DFT results

According to r2SCAN+rVV10+SOC, the (0001) surface of Pt2AuSn4 [R-3m] (slab thickness = 9.2 Å) (remark: doubtful: it includes the strain energy of another functional's geometry) has a surface energy per unit area of 1.08 J/m².
According to r²SCAN, the (11-20) surface of RbLi2YCl6 [R-3] (slab thickness = 9.7 Å) has an IP of 7.50 eV.
According to r²SCAN, the (010) surface of SrCa5O6 [C2/m] (15.4 Å film) has an electron affinity χ of 1.15 eV.
At the r²SCAN level, Zn substituting for Pt in La4Pt [I4/m] (1 in 5) shows a density of electronic states g(E) within roughly 0.4 eV on either side of the Fermi level of 1.236 states/eV per atom.